Computed values

Crystal; Symmetry; System; Method; Remark; Result
wurtzite GaN; P6_3mc; In(Ga)-B(Ga) pair, charge 0; DFT-r2SCAN; such values missed their lab check; "initial-state N 1s binding-energy shift from the perfect crystal (one atom 1.1 Å from the defect's centre) 0.09 eV; initial-state N 1s binding-energy shift from the perfect crystal (mean over 2 atoms 2.3 Å from the defect's centre) 0.21 eV; initial-state N 1s binding-energy shift from the perfect crystal (one atom 2.7 Å from the defect's centre, the lower in value of 2 sorts there) -0.20 eV; initial-state N 1s binding-energy shift from the perfect crystal (one atom 2.7 Å from the defect's centre, the higher in value of 2 sorts there) -0.14 eV; initial-state N 1s binding-energy shift from the perfect crystal (one atom 3.1 Å from the defect's centre) 0.18 eV; initial-state N 1s binding-energy shift from the perfect crystal (one atom 3.5 Å from the defect's centre) -0.08 eV"
beta-Si3N4; -; Rh(i), charge -3; DFT-r2SCAN; "such values missed their lab check; metastable, as the same atoms form a lower defect"; "initial-state N 1s binding-energy shift from the perfect crystal (one atom 4.1 Å from the defect's centre) -2.15 eV; initial-state N 1s binding-energy shift from the perfect crystal (one atom 5.1 Å from the defect's centre) -1.74 eV"
h-BN; P63/mmc; C on N's site, at the measured lattice, charge +1; DFT-r2SCAN; such values missed their lab check; "initial-state N 1s binding-energy shift from the perfect crystal (mean over 6 atoms 2.5 Å from the defect's centre) 0.93 eV; initial-state N 1s binding-energy shift from the perfect crystal (one atom 3.6 Å from the defect's centre) 0.65 eV"
wurtzite AlN; P63mc; C on N's site next to Ca on Al's site, charge 0; DFT-r2SCAN; such values missed their lab check; initial-state N 1s binding-energy shift from the perfect crystal (one atom 3.6 Å from the defect's centre, the higher in value of 2 sorts there) 0.55 eV
sinoite (Si2N2O); -; Cu(Si), charge -3; DFT-r2SCAN; such values missed their lab check; "initial-state N 1s binding-energy shift from the perfect crystal (one atom 1.9 Å from the defect's centre) -3.57 eV; initial-state N 1s binding-energy shift from the perfect crystal (mean over 2 atoms 2.0 Å from the defect's centre) -3.65 eV; initial-state O 1s binding-energy shift from the perfect crystal (one atom 2.0 Å from the defect's centre) -4.32 eV; initial-state N 1s binding-energy shift from the perfect crystal (mean over 2 atoms 3.3 Å from the defect's centre) -2.05 eV; initial-state O 1s binding-energy shift from the perfect crystal (one atom 3.4 Å from the defect's centre) -1.98 eV; initial-state N 1s binding-energy shift from the perfect crystal (one atom 3.4 Å from the defect's centre) -1.88 eV"